BaZnAsF (P4/nmm), interstitial H, in the growth that favours it most by r²SCAN with HSE06 band edges -> formation energy with the Fermi level at midgap 1.41 eV
rhombohedral RbSmO$_2$ (No. 166), point defect H$_{\mathrm{i}}$ by HSE06 (remark: 4f levels left out) -> charge-state transition level (1+/1-) referenced to the VBM 3.61 eV, charge-state transition level (1+/1-) under the CBM 1.32 eV
Sr3Sn2O7 (Cmcm), O vacancy, site 4c at 0 0.68 0.25, in the growth that favours it most by r²SCAN with HSE06 band edges (remark: further charges may be stable; The perfect crystal gains by a distortion that a defect or a carrier set off in another calculation, so it is probably unstable at 0 K, and these numbers are for the undistorted form) -> formation energy with the Fermi level at midgap -0.21 eV
CuAu-ordered In$_{0.5}$Ga$_{0.5}$P, point defect P$_{\mathrm{Ga}}$ by HSE06 -> zero-phonon energy for hole capture at a centre of charge +1 0.97 eV, relaxation energy E$_{rel}$ (hole capture, initial charge +1) 0.40 eV, mean phonon energy E$_{ph}$ for capture of a hole by the +1 charge state 34 meV, lower limit of the Huang-Rhys parameter for hole capture at q = +1 11.9, classical hole capture barrier from the configuration coordinate diagram (initial charge +1) 0.20 eV, emission maximum assuming radiative hole capture by a center of charge +1 0.57 eV